Simulation summary

| compound | symmetry | functional | result | expt. |
|---|---|---|---|---|
| cubic ZrZn3 | Pm-3m | DFT-PBEsol | elastic constant C44 78.88 GPa; Poisson's ratio (Hill average) 0.295; longitudinal speed of sound in a polycrystal 4.907 km/s; transverse speed of sound in a polycrystal 2.646 km/s; elastic Debye temperature 348.3 K | - |
| rhombohedral Li2BiNbO6 | R3 | SevenNet-0 (machine-learned potential) | elastic constant C44 56.80 GPa; Poisson's ratio (Hill average) 0.238; longitudinal speed of sound in a polycrystal 5.060 km/s; transverse speed of sound in a polycrystal 2.968 km/s; elastic Debye temperature 432.9 K | - |
| rhombohedral Hf2Ti2VN5 | R-3m | PET-OMAD-S (machine-learned potential) | elastic constant C44 190.8 GPa; Poisson's ratio (Hill average) 0.261; longitudinal speed of sound in a polycrystal 6.958 km/s; transverse speed of sound in a polycrystal 3.958 km/s; elastic Debye temperature 608.9 K | - |
| tetragonal Cd7S5Se2 | I-4m2 | Stillinger-Weber (force field) | elastic constant C44 43.07 GPa; Poisson's ratio (Hill average) 0.233; longitudinal speed of sound in a polycrystal 4.632 km/s; transverse speed of sound in a polycrystal 2.733 km/s; elastic Debye temperature 305.8 K | - |
| bcc tantalum | - | DFT-PBE | elastic constant C44 76.62 GPa; Poisson's ratio (Hill average) 0.349; longitudinal speed of sound in a polycrystal 4.142 km/s; transverse speed of sound in a polycrystal 1.994 km/s; elastic Debye temperature 253.5 K | C44 82.6 GPa (cubic, single crystal, 298 K), Poisson's ratio 0.351 (bcc), longitudinal speed of sound 4240 m/s (bcc (A2)), transverse speed of sound 2090 m/s (isotropic, derived from tabulated elastic moduli), Debye temperature 230 K (calorimetric, low temperature) |
| hexagonal TaNb2P3 | P-6m2 | PET-OMat-S (machine-learned potential) | elastic constant C44 180.9 GPa | - |
| CdZnSSe | P3m1 | PET-MAD-S 1.6 (machine-learned potential) | elastic constant C44 17.22 GPa; Poisson's ratio (Hill average) 0.343; longitudinal speed of sound in a polycrystal 4.192 km/s; transverse speed of sound in a polycrystal 2.049 km/s; elastic Debye temperature 237.5 K | - |
| tetragonal ordered Sc0.75In0.25N | I4/mmm | PET-MAD-S 1.6 (machine-learned potential) | elastic constant C44 154.0 GPa; Poisson's ratio (Hill average) 0.206; longitudinal speed of sound in a polycrystal 8.287 km/s; transverse speed of sound in a polycrystal 5.044 km/s; elastic Debye temperature 731.6 K | - |